DFT results

Crystal, Space group, Case, Method, Theoretical band-gap energy [eV]
Al3W8B, P422, -, LAK, 0.00
fluorite-type BaBr2, Fm-3m, -, WC, 4.52
ZnGeO3, Pmma, -, hybrid DFT (HSE06), 2.92
Al2Ba3, P-3m1, -, hybrid DFT (HSE06), 0.00
Mg5Ag, P-62m, -, hybrid DFT (HSE06), 0.00
CuRh2Si2, P4/mbm, -, hybrid DFT (HSE06), 0.00
PdPtNi2GeSi, P4mm, "-2.4% uniaxial strain along [110], other dimensions held", DFT (r2SCAN), 0.00
Ga4In2PAs5, Pmm2, -, B3LYP, 0.79